Within r2SCAN+rVV10, Rb2Hg(CN)4 [#227] is found to have a B_0 of 17 GPa.
Within r²SCAN, Sr2Ir4Ge3Sb [#115] is found to have a width of the energy range where the principal components of Re ε differ in sign of 0.00 eV and a ⟨ε_2^inter⟩ (800–2500 nm) of 34.
CaLaInSn [Pmmm] was studied in r²SCAN, where its maximum ρλ over the transport axes equals 24.6 ×10⁻¹⁶ Ω m².
Within r2SCAN+rVV10, SrSe3 [#4] is found to have an E_form of -1.10 eV per atom.
Within r2SCAN+rVV10, AuAlS2 [#49] is found to have a conduction-band effective mass of 0.39 m_0.
C13H11ClCuN3 [#36] was studied in r2SCAN+rVV10, where its elastic stiffness C44 equals 7.3 GPa, its elastic stiffness C55 equals 3.5 GPa and its elastic stiffness C66 equals 3.8 GPa.
Within r²SCAN, Sc4AuCBi [#63] is found to have a λ_dip (reflectance) of 440 nm and a dip reflectivity R_dip of 39 %.
Within r²SCAN, La3NiN [Pnma] is found to have a width of the energy range where the principal components of Re ε differ in sign of 0.00 eV and a ⟨ε_2^inter⟩ (800–2500 nm) of 35.